Simulation summary

| Formula | System | Functional | Remark | Result |
|---|---|---|---|---|
| amorphous SiO2 with an OH coverage of 4.1 nm⁻² | etch step (*O)3SiF + HCl(g) → (*O)2SiClF + *OH (HCl breaking the Si-O back bond), starting geometry around one Si atom: Si-F bond of 1.59 Å, Si-O bonds of 1.60, 1.63 and 1.63 Å, in a cell of 1.45 nm² | ωB97M-V//r2SCAN+rVV10 | r2SCAN+rVV10 missed its lab check on barriers; one patch of a glass that a learned potential made; one site of one small amorphous model; the reference surface relaxed to a lower form; the surface is metastable, as it has a lower form | activation energy from the adsorbed state 1.42 eV; ETS − E_separated reactants 1.05 eV; backward reaction barrier 1.56 eV |
| otherwise clean Si(001)-2×1, strained by +1.5% in its plane | reaction BH2* → BH* + H* (decomposition of an adsorbed fragment; the group's H moves to a surface Si atom that is three or more bonds from its site, and its B atom bonds to a surface Si atom that is two bonds from its site) at the two atoms of one dimer (Si-BH2 and Si-H), 2.44 nm² cell | RPBE//r2SCAN+rVV10 | r2SCAN+rVV10 missed its lab check on barriers; a bare dimer is flat rather than buckled in some state; a spin crossing wasn't calculated; on this stretched face a flat dimer may be lower; other bonds change too; the surface rearranged as it relaxed | E_act 1.94 eV; backward reaction barrier 2.36 eV |